- alpha-gallium mononitride, oxygen–vacancy complex (ON–VGa), charge +1, spin 3/2, about Cs symmetry, nucleus: Ga with 4 N at 1.93 to 1.94 Å, 1.94 Å from the atom with the most spin, mean of 2 alike: hybrid DFT (HSE06) (remark: a state with opposed spins is lower; the ground state is unsure) ⁶⁹Ga nuclear quadrupole coupling eQV_zz/h 10.8 MHz, quadrupolar asymmetry parameter ηQ 0.10, N↑ − N↓ in the atom's Voronoi cell -0.002 electrons, Ns↑ − Ns↓ in the atom's PAW sphere -0.006 electrons, atomic p spin population ρp (PAW sphere) -0.011 electrons, d-projected spin magnetization within the atom's PAW sphere 0.010 electrons